Simulation summary

hydroxylated monoclinic HfO2(-111), with 2.3 terminal OH and 2.3 bridging OH per nm², band of the Si-C stretch of CH3 bonded to Si (mixed with the rock of CH3 bonded to Si; 2 modes per cell) at the reacting site after the step O-H* + SiMe2(NMe2)2 → O-SiMe2(NMe2)* + HNMe2, 1.3 nm² cell
functional: r2SCAN+rVV10
remark: not checked against measurements; the product may have lower forms
infrared intensity I_⊥ (per cell, field perpendicular to the surface plane): 8.7 km/mol

diamond (C), boron-silicon pair (B_C–Si_C), minimum-energy configuration at every charge state
functional: hybrid DFT (HSE06)
trap level E_t − E_v (+/0): 0.31 eV
linear pressure coefficient of ε(+1/0) − E_VBM: 2 meV/GPa
d(E_C − E_T)/dp, +1/0 level: 3 meV/GPa

asymmetric 52.2° grain boundary (3 -4 0)/(2 -11 10) (Σ75) in fcc Ir
functional: DFT (r2SCAN)
largest void radius, taken to atomic centers with no atomic radius subtracted: 2.28 Å

bare α-Al2O3(0001), O atom (bonded to H and C) of intact adsorbed HCOOH, coverage 0.73 per nm²
functional: HSE06 ΔSCF on r2SCAN+rVV10 geometries
remark: at best metastable, as a reacted form is lower; less sure, as electrons probably drifted into a level that the hole pulls down
O 1s BE (vs. E_vac of the adsorbate-free surface, one-point calibration to experiment): 541.47 eV
oxygen 1s core-electron binding energy shift (ΔCEBE) from the same level in the substrate: 6.24 eV

P-doped SiGe (F-43m, 3.7×10²⁰ cm⁻³, 1.56% of Si sites substituted), ordered alloy phase, periodic dopants in the neutral charge state, undoped r2SCAN lattice vectors, spin-orbit effects omitted
functional: DFT (r2SCAN)
remark: the same calculation in HSE06 missed its lab check
computed carrier-induced bandgap shift at matched electron density (undoped host, uniform neutralising background): -0.004 eV
m*_e,opt of the undoped host at matched carrier density with jellium compensation: 0.333 m_0
intraband plasma frequency of the pure host at equal electron doping with a homogeneous neutralizing background: 1.23 eV

a-SiO2/a-InGaZnO4 stack, O atom (bonded to 2 Si at 1.63 Å with an angle of 131°; 4.9 Å from the defect's centre; 5.5 Å into the amorphous SiO2 from the interface) at an O vacancy (charge 0; 3.0 Å into the amorphous SiO2 from the interface) in a stack
functional: HSE06 ΔSCF
remark: atoms' shifts narrowly missed their lab check; one small model of the interface
ΔE_B(O 1s) relative to the same atom in the defect-free system: -0.04 eV

hydroxylated bixbyite In2O3(111), with 3.4 bridging OH per nm², reaction OH* + aniline → NHPh* + H2O (surface group's replacement), 1.78 nm² cell
functional: HSE06-D3(BJ)//r2SCAN+rVV10
remark: not checked against measurements; a higher saddle may lie on the way; the product isn't quite the equation's
barrier height referenced to the adsorbed state: 0.79 eV
ΔE‡ measured from the infinitely separated reactants: -0.99 eV
reverse activation energy from the adsorbed products: 0.04 eV
max(E_j − E_i) over all states i and later states j of the reaction path, including the desorbed state: 1.93 eV

the gas-phase dissociation GaMePh → GaPh + CH3
functional: r2SCAN-D4//ωB97X-D3(BJ)
remark: not checked against measurements
dissociation energy at 0 K: 1.43 eV

*Ta(NH3)I3 → *Ta(NH2)(HI)I2 on ε-TaN(10-11) (N-terminated)
functional: harmonic transition-state theory on r2SCAN+rVV10//rev-vdW-DF2
remark: the same calculation in rev-vdW-DF2 missed its lab check on barriers; only an estimate, as no saddle converged
decadic logarithm of the forward rate coefficient in s⁻¹ at 200 °C: -11.0
decadic logarithm of the forward rate coefficient in s⁻¹ at 300 °C: -6.6
decadic logarithm of the forward rate coefficient in s⁻¹ at 400 °C: -3.6
300 °C reverse rate constant, log10(k/s⁻¹): 6.0

Si, manganese on a lattice site (Mn_Si), charge -2, spin 5/2, about Td symmetry, nucleus: Si with 4 Si at 2.34 to 2.36 Å, 5.96 Å from the atom with the most spin, mean of 12 alike
functional: hybrid DFT (HSE06)
spin density integrated over the atom's Voronoi cell: 0.009 electrons
s contribution to the site's PAW-sphere spin magnetisation: 0.001 electrons
atomic p spin population ρ_p (PAW sphere): 0.003 electrons

Sc-substituted wurtzite GaN (33.3% cation-site substitution), (0001)-oriented film at -2% epitaxial strain, biaxial, one Ga32Sc16N48 special quasirandom structure, uniform switching through the hexagonal layered (h-BN-type) phase
functional: DFT (r2SCAN)
½ΔP on switching, c-axis component: 126.4 μC/cm2

zinc-blende SiGe, tantalum at the silicon position (Ta_Si), ordered alloy, charge state +1
functional: DFT (r2SCAN)
remark: such values missed their lab check; one k-point can split like atoms by about 0.3 eV
ΔE_B(Ge 2p) w.r.t. perfect bulk (initial-state approx., 1 atom, 1.9 Å from defect center): 0.32 eV
initial-state Ge 2p core-level binding-energy shift relative to the perfect crystal, averaged over 2 atoms 2.2 Å from the defect center: 0.29 eV
ΔE_B(Ge 2p) w.r.t. perfect bulk (initial-state approx., 1 atom, 3.3 Å from defect center): 0.17 eV
initial-state ΔE_B(Ge 2p) w.r.t. perfect crystal (avg. of 2 atoms at r = 3.8 Å from defect center, lower-valued of 2 site types at this r): 0.48 eV
Ge 2p BE shift vs. defect-free bulk in the initial-state approximation (single atom 3.8 Å from the defect centre, higher-valued of 2 environments at this distance): 0.59 eV
ΔE_B(Ge 2p) w.r.t. perfect bulk (initial-state approx., 1 atom, 5.4 Å from defect center): 0.51 eV